Within r2SCAN-D4/SMD//B3LYP-D4 with no outer waters, the aqueous conversion of [Ti(H3SiO4)(OH)3(H2O)2] (distorted octahedral, singlet, ligand bound by 1 O, protonated at O ×3) to [Ti(H3SiO4)(OH)3] (tetrahedral, singlet, ligand bound by 1 O, protonated at O ×3) (balanced by liquid water; ligand, in any protonation state: silicate) (remark: not checked against measurements) is found to have a Gibbs energy change under standard-state conditions at 25 °C of 2.1 kJ mol⁻¹.
Within HSE06 (relaxed in HSE06), interstitial O in amorphous Ga-Zn oxide (Ga:Zn = 1:1) (at a site where it rests at charge 0 as a peroxide ion, with O bonded to Zn at 1.96 Å, Zn at 1.98 Å, and O bonded to Ga at 1.91 Å, Zn at 2.17 Å, Fermi level at the conduction band minimum, against ½O2) (remark: a learned potential made the glass; not checked against measurements, and a related check on crystals missed; one site in one model) is found to have a formation energy in charge state 0 of 0.92 eV, a formation energy in charge state -1 of -0.15 eV and a formation energy in charge state -2 of -1.71 eV.
P on Si's site next to interstitial H in HfSiO4 in I41/amd (charge 0, Cs symmetry, local vibrational mode: the 2nd highest of 6, a bend or wag of H across its bond to P) was studied in PBEsol at r2SCAN's lattice, where its harmonic wavenumber ν̃ equals 1433 cm^-1.
the gas-phase reaction VHCl3 → VCl3 + H was studied in a collision-limit estimate on ωB97M-V//PBE0-D3(BJ) (remark: not checked against measurements; unsure, as CCSD(T) disagrees), where its log10 of an upper bound on the high-pressure rate constant in s⁻¹ at 200 °C equals -2.0, its log10 of an upper bound on the high-pressure rate constant in s⁻¹ at 300 °C equals 1.1 and its log10 of an upper bound on the high-pressure rate constant in s⁻¹ at 400 °C equals 3.3.
Ru adatom on Ru(0001) at a B step with a triangular microfacet and Co at every third edge site was studied in transition-state theory on RPBE with PBEsol's prefactor (remark: the same calculation in r2SCAN+rVV10 missed its lab check on barriers; functionals disagree on its spin; the added element's arrangement is assumed; the prefactor is assumed, and may be tenfold off), where its kex,down per path (T = 25 °C) equals 8.4e+06 s⁻¹, its kex,down per path (T = 100 °C) equals 1.1e+08 s⁻¹, its kex,down per path (T = 250 °C) equals 2.2e+09 s⁻¹ and its kex,down per path (T = 400 °C) equals 1.1e+10 s⁻¹.
Within PBEsol, the [001] step on the (110) surface of cubic NiAl in Pm-3m, cubic (unreconstructed, one layer high, from the vicinal (430) surface with terraces 14.2 Å wide, lowest-energy edge termination in PBEsol at midway chemical potentials, whose least coordinated atom is Al with 8 neighbours, with 0.5 more Al atoms per period than the crystal and its terraces would have, for the Al atom with 8 neighbours within 2.98 Å) is found to have an outward displacement from the bulk position normal to the vicinal surface of -0.04 Å and an average bond length change relative to bulk of -1.0 %.
A surface O atom (bonded to H and 2 Al; donating an H bond to O; 2.5 Å below the adsorbate-free surface's top heavy atom) beside intact adsorbed SiCl2 on amorphous Al2O3 with 7.2 OH per nm² (coverage 0.90 per nm²) was studied in r2SCAN+rVV10 (remark: one small patch, and a learned potential made the glass; the surface is metastable, as it has a lower form; at best metastable, as a reacted form is lower; a bond of the surface opens), where its bonded O–H distance equals 1.00 Å, its min. O-Al bond distance equals 1.78 Å, its largest bonded O–Al distance equals 1.80 Å and its H···O hydrogen-bond length (as donor) equals 1.74 Å.
the gas-phase reaction BiH2(NiPr2) → BiH + HNiPr2 was studied in ωB97M(2)//PBE0-D3(BJ) (remark: not checked against measurements; the products need a change of spin), where its one-step activation enthalpy at 298 K equals 127.6 kJ mol⁻¹.
H_O in α-Ga2O3 in R-3c, rhombohedral (charge +1) was studied in PBEsol, where its smallest eigenvalue of the on-site force-constant matrix of H equals 2.2 eV/Å², its on-site force constant of H along the intermediate principal axis equals 3.2 eV/Å² and its on-site force constant of H along the stiffest direction equals 4.8 eV/Å².
The v_Al-B_Al associate in AlN (charge 0, spin 3/2, about C1 symmetry, nucleus: Al with 4 N at 1.87 to 1.93 Å, 1.93 Å from the atom with the most spin) was studied in HSE06 (remark: the isotropic part lacks core polarization), where its ²⁷Al principal hyperfine constant Aii (smallest in magnitude) equals -8.52 MHz, its principal ²⁷Al hyperfine coupling of second-largest magnitude equals -9.04 MHz and its largest-magnitude principal value of the ²⁷Al hyperfine tensor equals -9.24 MHz.
Within r2SCAN ΔSCF on r2SCAN+rVV10 geometries, a P atom (in PH2; bonded to 2 H, and to 3 Co of the surface) of reacted PH3 (split into PH2 (on Co) and H (on Co)) on adsorbate-free Co (0001) facet (coverage 1.19 per nm²) (remark: its lab check passed, but had no case like this; other products may be lower) is found to have a P 2p3/2 BE (vs. EF, one-point calibration to experiment) of 129.43 eV.
WCl5 adsorbed on a full inhibitor layer of butanethiol (bound by BuSH → C4H9S* + ½ H2; 5.6 per nm²) on clean (100) surface of TiN (1.78 nm² cell, gas at 10 Pa) was studied in transition-state theory on rev-vdW-DF2//r2SCAN+rVV10 (remark: not checked against measurements; the reference layer relaxed to a lower form; with estimated vibrations), where its common logarithm of the fraction of sites occupied by the intact molecule at equilibrium at 400 °C, disregarding reactions equals -9.8.
an isolated pair of neutral O and Fe atoms (lowest electronic state found, relative to the separate atoms) was studied in scalar-relativistic LDA (remark: not checked against measurements), where its interatomic potential at 0.125 Å equals 10126.7 eV, its interatomic potential at 0.15 Å equals 7339.3 eV, its interatomic potential at 0.2 Å equals 4170.4 eV, its interatomic potential at 0.25 Å equals 2572.3 eV, its interatomic potential at 0.3 Å equals 1700.5 eV and its interatomic potential at 0.35 Å equals 1183.7 eV.
the fcc Ir(111) / 3.5 Cl atoms per nm² / fcc Ir(111) junction (listed from the bottom up, close-packed rows parallel, the two leads twinned) was studied in PBEsol + Landauer transport (remark: the same calculation in r2SCAN missed its lab check on sharp joins of pure metals; an idealized interface), where its resistance–area product (RA) equals 0.603 fΩ m², its mean electron reflectivity equals 53.3 % and its Landauer conductance per unit area equals 0.8845 ×10¹⁵ S/m².
Within r2SCAN, orthorhombic YTe3 in Cmcm, orthorhombic (r2SCAN structure, axes a < c < b) (remark: without dispersion, so weakly bound layers or chains may lie too far apart) is found to have a ballistic-limit conductance per cross-sectional area, current crossing the (001) plane of 0.487 ×10¹⁵ S/m², a ballistic-limit conductance per cross-sectional area, current crossing the (100) plane of 0.487 ×10¹⁵ S/m², a ballistic-limit conductance per cross-sectional area, current crossing the (010) plane of 0.0224 ×10¹⁵ S/m², a ballistic-limit conductance per cross-sectional area, current crossing the (110) plane of 0.480 ×10¹⁵ S/m², a ballistic-limit conductance per cross-sectional area, current crossing the (101) plane of 0.407 ×10¹⁵ S/m² and a ballistic-limit conductance per cross-sectional area, current crossing the (011) plane of 0.481 ×10¹⁵ S/m².
Within RPBE//rev-vdW-DF2, WOBr(ads) → WO(ads) + Br(ads) on the W(110) surface (remark: this method puts whole depositions too far uphill) is found to have a surface reaction energy ΔE, each adsorbate in its own cell of 0.55 eV.
C on Si's site at the triple Shockley stacking fault (5,3) on (0001) in SiC in P63mc (4H polytype, Zhdanov numbers counted towards the Si face, charge 0) was studied in PBEsol on rescaled r2SCAN geometries (VASP) (remark: not checked against measurements), where its segregation energy at the site closest to the fault plane (relative to the bulk cubic site, negative if bound) equals 0.023 eV and its ΔE_seg (most stable site near the fault vs. bulk cubic site, < 0 if bound) equals -0.010 eV.
a bilayer of GaSe-type Ga2SSe (Se-Ga-Ga-S from the bottom) on H-MoTe2 sliding from AbA BccB to AbA CaaC stacking (sites lettered from the bottom, anions in capitals, strained to a common lattice) was studied in rev-vdW-DF2 (remark: not checked against measurements), where its a equals 3.603 Å, its Δ(V_vac,top − V_vac,bottom) equals 72.3 mV and its half the magnitude of the change in 2D out-of-plane polarization on switching equals 0.320 pC/m.
Si_N in monoclinic ordered Ga0.125Al0.875N in Cm, monoclinic (an ordered alloy, on the 2a site with 3 Al + 1 Ga neighbours at a mean 1.91 Å) was studied in HSE06 (remark: not checked against measurements), where its emission FWHM at 300 K for electron capture in charge state 0 equals 0.56 eV.
polar orthorhombic ZrO2 (space group 29) with cation-site Ca at 3.12% and compensating O vacancies on 1.56% of the O sublattice ((001) film at +1% biaxial strain, one quasi-random Zr31CaO63 cell, uniform polarization reversal with oxygen crossing the cation planes, through Pbcm) was studied in r2SCAN+rVV10, where its volume per cation at the transition state equals 33.58 Å³ and its calculated energy band gap (at the transition state) equals 3.53 eV.
the W(110)/Cu(111) (bcc/fcc) contact with an interlayer of 7 C atoms per nm² (listed from the bottom up, matched at 14:18 surface cells, strained by up to 1.3%, each crystal's close-packed rows turned from the last one's by 6°) was studied in r2SCAN (remark: an idealized interface; a lower structure may exist), where its Bader charge of interlayer C, averaged over atoms equals -1.41 e, its nearest-neighbor C-Cu distance (shortest) equals 1.99 Å and its nearest-neighbor C-W distance (shortest) equals 1.99 Å.
Within HSE06 on r2SCAN+rVV10 geometries, Ca-doped SrTiO3 perovskite (7 Ca replacing Sr per 8 f.u.) (one quasi-random cell, stress-free) (remark: not checked against measurements) is found to have an energy measured from the phase-separated perovskites 0.125 SrTiO3 + 0.875 CaTiO3 of 28.2 meV per formula unit.
Within r2SCAN, amorphous SiOₓ (x = 1.5) containing one interstitial Ca atom (charge 0, mean over cells' lowest sites) (remark: this method missed its lab check; the glass is a bond-switching model; charge or spin leaves the guest in some cells) is found to have a NN distance around Ca of 2.20 Å.
Within rev-vdW-DF2, SiHCl2(ads) on Si-terminated WSi2(112), tetragonal phase (remark: this method missed its lab check; some starts fell apart, so it may be short-lived) is found to have a reaction energy to form it from the gases HCl, SiH4 and H2 of -2.65 eV.
The band of the O-H stretch of OH bonded to Hf (one mode per cell) at the reacting site before the step O-H* + Hf(OMe)4 → O-Hf(OMe)3* + MeOH on hydroxylated m-HfO2(-111) surface (OH coverage: 2.3 nm⁻² terminal, 2.3 nm⁻² bridging) (1.3 nm² cell) was studied in PBEsol (remark: not checked against measurements), where its infrared band strength per cell for out-of-plane polarisation equals 11 km/mol.
H in place of one Si atom 4.6 Å below the Si-terminated NiSi2(111) surface (H sits at the side of the vacancy, whose formation is included) was studied in RPBE on rescaled rev-vdW-DF2 geometries (remark: the same calculation in rev-vdW-DF2 missed its lab check on pure metals), where its substitution energy (H taken from gaseous ½ H2, Si returned to solid Si) equals 1.14 eV.
A vacancy of N in theta-TaN in P-6m2 was studied in RPBE (remark: not checked against measurements), where its relaxation volume ΔV_rel equals -0.2 Å³, its formation energy sensitivity to equibiaxial tensile strain in the (001) plane, ∂E_form/∂ε equals 36 meV/% and its dE_f/dε (uniaxial stress ∥ [100], tensile ε > 0) equals 13 meV/%.
the dissociation of an isolated TiCl2Br2 molecule into TiClBr2 and Cl⁻ upon capture of a free electron was studied in r2SCAN-D4//ωB97X-D3(BJ) (remark: not checked against measurements), where its 0 K thermochemical threshold energy equals 0.59 eV.
Within transition-state theory with Eckart tunneling on r2SCAN-D4//ωB97X-D3(BJ), the gas-phase reaction WF6 + SiH(NH2)3 → WHF5 + SiF(NH2)3 (second reactant: a molecular model of a hydride on nitride; surface modeled: silicon nitride) (remark: not checked against measurements; part of the path wasn't followed, so the barrier may be higher) is found to have a log₁₀ of the rate coefficient in cm³ molecule⁻¹ s⁻¹ at 100 °C in the high-pressure limit of -20.9, a log₁₀ of the rate coefficient in cm³ molecule⁻¹ s⁻¹ at 200 °C in the high-pressure limit of -19.6, a log₁₀ of the rate coefficient in cm³ molecule⁻¹ s⁻¹ at 300 °C in the high-pressure limit of -18.8 and a log₁₀ of the rate coefficient in cm³ molecule⁻¹ s⁻¹ at 400 °C in the high-pressure limit of -18.2.
gaseous Ca(allyl)2 (name: bis(allyl)calcium) was studied in ωB97M-V//ωB97X-D3(BJ), where its energy change of the cation on relaxation from the neutral geometry equals -0.54 eV.
the gas-phase dissociation InMe(NH3) → In(NH3) + CH3 was studied in ωB97M-V//ωB97X-D3(BJ) (remark: not checked against measurements), where its energy required to break the bond at T = 0 K equals 2.30 eV.
Within LAK on r2SCAN geometries, an O atom (bonded to 3 In; 3.59 Å from the defect) at interstitial H (charge +1; as a hydroxyl; nearest metals Zn at 2.7 Å, In at 2.7 Å, In at 2.9 Å, Zn at 3.0 Å and In at 3.2 Å) in amorphous In-Zn mixed oxide with a molar In-to-Zn ratio of 2:1 (remark: such values missed their lab check; a learned potential made the glass) is found to have a C_Q(¹⁷O) of 3.17 MHz.